Computed values

1. Te2SO7 (Pmn21): HSE computed E<sub>g</sub>^dir 5.01 eV, computed E<sub>g</sub>^SOC 4.77 eV, computed E<sub>g</sub>^dir (with SOC) 4.85 eV
2. Tl<sub>3</sub>PuBr<sub>6</sub> (No. 14): r²SCAN+U computed E<sub>g</sub>^dir 2.00 eV, computed E<sub>g</sub>^SOC 1.75 eV
3. C<sub>14</sub>H<sub>15</sub>BrINO<sub>2</sub> (No. 2): r²SCAN+rVV10 computed E<sub>g</sub>^dir 2.91 eV, computed E<sub>g</sub>^SOC 2.85 eV
4. CaGa<sub>2</sub>S<sub>4</sub> (No. 14): HSE computed E<sub>g</sub>^dir 3.53 eV, computed E<sub>g</sub>^SOC 3.53 eV [measured: CaGa2S4 (orthorhombic, Fddd): band gap = 4.2 eV]
5. Sr2YRhO6 (P21/c): HSE computed E<sub>g</sub>^dir 1.25 eV
6. FrCoF<sub>6</sub> (No. 2): HSE computed E<sub>g</sub>^dir 2.95 eV, computed E<sub>g</sub>^SOC 2.77 eV
7. InOF (No. 70): HSE computed E<sub>g</sub>^dir 3.11 eV, computed E<sub>g</sub>^SOC 3.11 eV
8. Gd2HfS5 (Pnma): HSE computed E<sub>g</sub>^dir 1.96 eV, computed E<sub>g</sub>^SOC 1.94 eV
9. BiHgF<sub>5</sub> (No. 15): HSE computed E<sub>g</sub>^dir 4.57 eV, computed E<sub>g</sub>^SOC 4.41 eV, computed E<sub>g</sub>^dir (with SOC) 4.41 eV
10. NaLi<sub>4</sub>TaO<sub>5</sub> (No. 12): HSE computed E<sub>g</sub>^dir 5.44 eV, computed E<sub>g</sub>^SOC 5.29 eV, computed E<sub>g</sub>^dir (with SOC) 5.34 eV
11. Ba<sub>2</sub>CrO<sub>5</sub> (No. 107): HSE computed E<sub>g</sub>^dir 2.65 eV, computed E<sub>g</sub>^SOC 2.54 eV
12. Rb<sub>8</sub>CmO<sub>6</sub> (No. 2): HSE computed E<sub>g</sub>^dir 1.77 eV, computed E<sub>g</sub>^SOC 1.59 eV